Simulation summary

Compound  Case  Method  Remark  Thermodynamically stable charge state at EF = E_VBM of monoclinic HfO2 [e]  Stable q for EF = CBM of monoclinic HfO2 [e]
an O vacancy with added F near the interface of monoclinic HfO2(001) on amorphous SiO2  2.0 Å into the amorphous SiO2 from interface 1  hybrid DFT (HSE06)  one site in one model; shallow levels aren't counted  1  -1